ZnPbSSe (R3m); r2SCAN (remark: doubtful: it includes the strain energy of another functional's geometry); formation energy -0.6 eV/atom
Ge2BiSbSe5 (R3m); r2SCAN (remark: doubtful: it includes the strain energy of another functional's geometry); formation energy -0.2 eV/atom